When Ga-I (-2% [010] uniaxial strain) is calculated with PBEsol, the wavenumber of the lowest-lying optical phonon at the Brillouin zone centre (negative if imaginary) is 66.59 cm^-1. When In2AlP2As in P3m1 is calculated with PET-OMat-S (machine-learned potential), the wavenumber of the lowest-lying optical phonon at the Brillouin zone centre (negative if imaginary) is 44.67 cm^-1. We ran r2SCAN on Al2PAs in P3m1 (ε_biax = +1.5% in the (0001) plane, all other strains zero) and found that its wavenumber of the lowest-lying optical phonon at the Brillouin zone centre (negative if imaginary) is 53.34 cm^-1, its average high-frequency dielectric constant is 7.841, its directionally averaged long-wavelength refractive index is 2.800 and its optical birefringence (extraordinary minus ordinary) is -0.019. When Mg5SnO6 in Cm is calculated with SevenNet-0 (machine-learned potential), the wavenumber of the lowest-lying optical phonon at the Brillouin zone centre (negative if imaginary) is 79.03 cm^-1. When TlBiTe2 in R-3m is calculated with LDA, the wavenumber of the lowest-lying optical phonon at the Brillouin zone centre (negative if imaginary) is 54.09 cm^-1. We ran PBEsol on tetragonal ZrO2 (-1% [001] uniaxial strain) and found that its wavenumber of the lowest-lying optical phonon at the Brillouin zone centre (negative if imaginary) is 124.9 cm^-1. We ran PET-MAD-S 1.6 (machine-learned potential) on MgAg2GeTe4 in I-4 and found that its wavenumber of the lowest-lying optical phonon at the Brillouin zone centre (negative if imaginary) is 28.09 cm^-1. We ran PET-OMat-S (machine-learned potential) on a 2D sheet of InGaSe2 (uniaxial strain of +1.6% in the sheet plane, transverse to the shortest primitive vector, no Poisson relaxation) and found that its wavenumber of the lowest-lying optical phonon at the Brillouin zone centre (negative if imaginary) is 41.49 cm^-1. When unstrained BaCl2 (α, Pnma) is measured, the refractive index is 1.736. We ran PBEsol on BaCl2 in Pnma (-0.75% (100) biaxial strain) and found that its wavenumber of the lowest-lying optical phonon at the Brillouin zone centre (negative if imaginary) is 34.36 cm^-1, its average high-frequency dielectric constant is 3.410 and its directionally averaged long-wavelength refractive index is 1.847. We ran PET-OMat-S (machine-learned potential) on ScYAl2N4 in P4/mmm and found that its wavenumber of the lowest-lying optical phonon at the Brillouin zone centre (negative if imaginary) is -260.2 cm^-1. When InAl4As3Sb2 in R3m is calculated with PET-OMat-S (machine-learned potential), the wavenumber of the lowest-lying optical phonon at the Brillouin zone centre (negative if imaginary) is 36.70 cm^-1. We ran PBEsol on MgCoO3 in Pm-3m and found that its wavenumber of the lowest-lying optical phonon at the Brillouin zone centre (negative if imaginary) is -231.2 cm^-1. When hcp Cu (+1% (0001) biaxial strain) is calculated with PBEsol, the wavenumber of the lowest-lying optical phonon at the Brillouin zone centre (negative if imaginary) is 112.3 cm^-1. We ran PET-OMat-S (machine-learned potential) on Zr2Ti3N5 in Immm and found that its wavenumber of the lowest-lying optical phonon at the Brillouin zone centre (negative if imaginary) is 129.7 cm^-1. We ran SevenNet-l3i5 (machine-learned potential) on MnCoPt3Ni3 in P-4m2 and found that its wavenumber of the lowest-lying optical phonon at the Brillouin zone centre (negative if imaginary) is 84.77 cm^-1. We ran PET-OMat-S (machine-learned potential) on Zn5S4Te in I-4m2 and found that its wavenumber of the lowest-lying optical phonon at the Brillouin zone centre (negative if imaginary) is 47.40 cm^-1.